Computed values

At the HSE level, Be$_{4}$Si$_{3}$S$_{10}$ in No. 21 shows a calculated band gap of 3.70 eV.
At the r2SCAN+rVV10 level, Sr$_{3}$Se$_{8}$ in No. 14 shows a volume of 26.9 Å³ per atom.